DFT results

CaAl2S4 (R-3m) by LDA -> elastic stiffness coefficient c13 21.95 GPa, elastic stiffness coefficient c33 56.07 GPa, elastic stiffness coefficient c44 14.70 GPa, Hill-averaged Poisson ratio 0.289
orthorhombic Cu2GeSe3 by revTPSS -> theoretical energy gap 0.0 eV [measured: band gap 0.78 eV (direct)]
cubic PdFe4Ti (F-43m, cubic), on the lattice of ZrFe4Pd by r2SCAN (remark: doubtful) -> magnetization M 1.6 μB/atom
trigonal Cu3FrS2 (P-3m1, trigonal) by r2SCAN -> a-axis lattice constant 5.348 Å, cell parameter along the c axis 6.866 Å, density 4.665 g/cm3, mean NN distance 2.405 Å